Formula	Method	Remark	Common logarithm of the rate constant of the back reaction in s⁻¹ per site, at 300 °C and unit coverages
dissociation of adsorbed Mo(C6H6) into Mo* and C6H6* on Mo(321)	harmonic transition-state theory on optB88-vdW//rev-vdW-DF2	the same calculation in rev-vdW-DF2 missed its lab check on barriers	10.5